DFT results

r²SCAN+U predicts that PuNaK₂O₅ (Immm) has a formation enthalpy of -2.15 eV atom⁻¹.
r²SCAN+rVV10 predicts that C₁₇H₁₅BrO (P1̄) has a 4p-projected electron count per Br site in the occupied bands of 5.0 and a Br 4p-band center vs. VBM (occupied states) of -2.87 eV.
r²SCAN predicts that Sn₂Sc (I4₁/amd) has an interband part of Im ε(ω) at a photon energy of 3 eV of 18 and an interband part of Im ε(ω) at a photon energy of 5 eV of 9.7.
r²SCAN+rVV10 gives C₁₈H₁₄Cl₄N₂O₆ (P1̄) a 2p-projected electron count per N site in the occupied bands of 3.4, a N 2p-band center vs. VBM (occupied states) of -6.64 eV, a 3p-projected electron count per Cl site in the occupied bands of 5.0 and a Cl 3p-band center vs. VBM (occupied states) of -3.14 eV.